Calculated properties

| Compound | Space group | System | Theory | Remark | Result |
|---|---|---|---|---|---|
| Mg3YPd4 | P4/mmm | neutral Pd vacancy, 32-atom cell | DFT (r2SCAN) | - | DOS within ~0.4 eV of E$_{F}$ 0.385 states/eV per atom |
| rhombohedral Ti$_{2}$S$_{3}$ | R$\bar{3}$ | - | GFN1-xTB (tight binding) | doubtful: it relaxed to a cell whose proportions differ from the given one's by over 8% | DOS within ~0.4 eV of E$_{F}$ 2.687 states/eV per atom |
| cubic Al$_{2}$Np | Fd$\bar{3}$m | point defect N$_\text{i}$ (q = 0), 24-atom cell | DFT (r2SCAN) | doubtful: the cells may be in different spin or electronic states, so their differences needn't come from the stated change | DOS within ~0.4 eV of E$_{F}$ 0.757 states/eV per atom; degree of spin polarisation around E$_{F}$ 12.45 %; net spin magnetization integrated over the cell 26.33 μ_B; highest spin moment of any atom 3.501 μ_B |
| monoclinic Cu$_{2}$AgAu$_{2}$Pd$_{2}$ | C2/m | - | EAM (force field) | - | softest optical mode frequency at q = 0 (negative if unstable) 69.74 cm-1 |
| Ca2FeN2 | C2/m | (001) surface, 16.9 Å film | DFT (PBEsol) | not the ground state | γ$_{surf}$ 1.19 J m-2 |
| Hf4Mn2Fe5Co | C2/m | - | hybrid DFT (HSE06) | doubtful: it includes the strain energy of another functional's geometry | ΔH$_{f}$ 0.04 eV per atom |
| beta1-AlCu$_{3}$ | Fm$\bar{3}$m | point defect Hf$_\text{Al}$, 1 in 8 | MS-PBEl | doubtful: it includes the strain energy of another functional's geometry | ΔE$_{sub}$ 1.06 eV |
| hexagonal Ga$_{2}$CuMg$_{6}$ | P$\bar{6}$2m | point defect Ga$_\text{Mg}$ (q = 0) (13-fold site), 27-atom cell | DFT (r2SCAN) | - | DOS within ~0.4 eV of E$_{F}$ 0.355 states/eV per atom |
| tetragonal CoFeMn$_{6}$ | P4/mmm | point defect Ru$_\text{Co}$, 1 in 4 | MACE-MPA-0 (machine-learned potential) | - | ΔE$_{sub}$ 0.35 eV |
| orthorhombic BaH$_{2}$TeO$_{2}$F$_{4}$ | Pmn2$_{1}$ | - | DFT (PBEsol) | - | Debye temperature from elastic constants 278.3 K |
| hexagonal Fe$_{3}$As(10$\bar{1}$0) | P6$_{3}$/mmc | 13.0 Å film | hybrid DFT (HSE06) | doubtful: it includes the strain energy of another functional's geometry | γ$_{surf}$ 0.62 J m-2 |
| rhombohedral RuFrF$_{6}$ | R$\bar{3}$m | - | r2SCAN+D3(BJ) | - | net magnetization 0.38 μB per atom |
| BaIrGa2 | R-3m | (11-20) surface, 6.4 Å film | vdW-DF3-opt1 | doubtful: it includes the strain energy of another functional's geometry | γ$_{surf}$ 1.09 J m-2 |
| monoclinic AgPd$_{4}$O$_{8}$ | C2/m | point defect F$_\text{O}$ (site 2 of 3), 1 in 16 | DFT (PBEsol) | - | DOS within ~0.4 eV of E$_{F}$ 0.392 states/eV per atom |
| A15 Cr | - | - | HSE12s | - | DOS within ~0.4 eV of E$_{F}$ 0.403 states/eV per atom |
| MgTaRuIr | F-43m | neutral Ta-on-Ru antisite, 32-atom cell, from the pure elements | DFT (r2SCAN) | - | energy of formation 2.64 eV |
| orthorhombic AlGaLa$_{2}$Si$_{4}$ | Amm2 | - | HSE12s | - | DOS within ~0.4 eV of E$_{F}$ 0.364 states/eV per atom |
| monoclinic ThBrCl | P2$_{1}$/m | 2D sheet, 1 layer | rVV10 | - | E$_{vac}$ − E$_{F}$ 4.80 eV |
| BaSnO3 | R-3 | - | r2SCAN+D3(BJ) | - | ΔH$_{f}$ -2.41 eV per atom |
| hexagonal In$_{3}$AgPt$_{2}$Y$_{3}$ | P$\bar{6}$2m | - | MACE-MPA-0 (machine-learned potential) | - | Hill shear modulus 37.54 GPa; Hill-averaged Young's modulus 98.57 GPa; C$_{11}$ 136.4 GPa; C$_{12}$ 53.28 GPa; C$_{13}$ 76.53 GPa; C$_{33}$ 105.1 GPa |
| rhombohedral BeCs$_{4}$P$_{2}$ | R$\bar{3}$m | point defect V$_\text{Be}$ (q = 0), 28-atom cell | DFT (r2SCAN) | - | average displacement of first-nearest-neighbor atoms away from the defect site -0.834 Å; largest host-atom relaxation distance 0.834 Å |
| orthorhombic CaSrSeS$_{3}$ | Aem2 | - | SevenNet-l3i5 (machine-learned potential) | - | atomic volume 23.5 Å3/atom |
| hexagonal GaPd$_{2}$La | P6$_{3}$/mmc | - | DFT (PBEsol) | - | ΔH$_{f}$ -0.83 eV per atom |
| Ga2PSb | Pmn21 | - | PET-OMAD-S (machine-learned potential) | - | atomic volume 23.9 Å3/atom |